Computed values

compound & space group & case & theory & energy relative to the R-3m order with 0% unlike pairs [meV/atom] \\
\hline
Bi2Sb2Se3Te3 & R3m & R3m order with 20% unlike pairs & rev-vdW-DF2 & 5.302 \\